DFT results

Compound; Space group; Case; Functional; Remark; Result
YBS3; C2/m, #12; -; DD-RSH-CAM; -; calculated electronic band gap 2.67 eV
ScAuZnAl; F-43m, #216; -; TM; -; enthalpy of formation -0.49 eV atom⁻¹
Cd6SeS3Te2; C2, #5; -; HSE06; -; calculated minimum direct band gap 1.394 eV
PbSnTe2; R3m, #160; under uniaxial strain of -2.4% in the [1-100] direction; HSE06; -; cell volume per atom 34.7 Å3/atom
Ti8NbVCo2; I4/mmm, #139; biaxially strained by +3% in the (001) plane; MACE-MPA-0 (machine-learned potential); -; cell volume per atom 15.7 Å3/atom
RbOsF6; R-3m, #166; -; PBEsol; -; "C44 4.53 GPa; maximum site-projected spin moment 1.587 μ_B; Poisson's ratio from the Hill-averaged bulk and shear moduli 0.303; polycrystalline longitudinal elastic wave velocity vl 2.189 km s⁻¹; transverse acoustic velocity vT in polycrystalline form 1.163 km s⁻¹; ΘD (elastic) 150.7 K"
Zn3Sn2SiP6; C2; -; HSE06; -; enthalpy of formation -0.28 eV atom⁻¹
In3GaP3Bi; Pmm2, #25; -; PET-OMAD-S (machine-learned potential); without LO-TO splitting; ω_max(Γ) 329 cm⁻¹
ordered PbSi0.5Ge1.5; Cm, #8; -; HSE06; -; minimum optical phonon frequency ω_min at the Γ point (imaginary modes negative) 42.53 cm⁻¹
Heusler ZrRu2Sn; -; +1% biaxial strain in (001), no Poisson relaxation; HSE06; doubtful; calculated electronic band gap 0.40 eV
Mg6CdO7; I4/mmm, #139; -; HSE06; doubtful: it includes the strain energy of another functional's geometry; enthalpy of formation -2.52 eV atom⁻¹
Ba2RuBO6; Fm-3m, #225; -; r2SCAN; not the ground state; total magnetic moment per atom 0.30 μB/atom
HfSn2PtS8; C2/m; -; PBEsol; -; minimum optical phonon frequency ω_min at the Γ point (imaginary modes negative) -67.90 cm⁻¹
Cs3TaS4; I-43m, #217; at the lattice parameters of Tl3TaS4; DD-RSH-CAM; -; calculated minimum direct band gap 4.495 eV
Fe5Ga; C2/m, #12; under uniaxial strain of +0.8% in the [010] direction; HSE06; -; total magnetic moment per atom 2.34 μB/atom
LuAlWO6; P312, #149; -; LAK; doubtful: it includes the strain energy of another functional's geometry; enthalpy of formation -3.12 eV atom⁻¹
Ti3W5; Im-3m, #229; -; vdW-DF2; -; cell volume per atom 16.9 Å3/atom
Ca2IrCuN2; Pmmm, #47; -; MS1; -; average DOS within approximately ±0.2 eV of the Fermi level 0.288 states/eV per atom
YFAt2; Cm, #8; -; r2SCAN+rVV10; -; calculated electronic band gap 2.39 eV
Zn3Pb3Se5Te; P3m1, #156; -; evGW@r2SCAN; -; calculated minimum direct band gap 1.678 eV
Mg2WRh3; P4/mmm, #123; -; MACE-MPA-0 (machine-learned potential); -; "C44 91.39 GPa; Poisson's ratio from the Hill-averaged bulk and shear moduli 0.271; polycrystalline longitudinal elastic wave velocity vl 4.965 km s⁻¹; transverse acoustic velocity vT in polycrystalline form 2.782 km s⁻¹; ΘD (elastic) 371.7 K"
Au5Cu; P4/mmm, #123; -; PBEsol; -; enthalpy of formation -0.02 eV atom⁻¹
Cu2CoCrO4; C2/m; -2.4% biaxial strain in the (001) plane; PET-OMat-S (machine-learned potential); -; cell volume per atom 10.4 Å3/atom
TiNiCu; I4mm, #107; -; HSE06; doubtful: it includes the strain energy of another functional's geometry; enthalpy of formation -0.29 eV atom⁻¹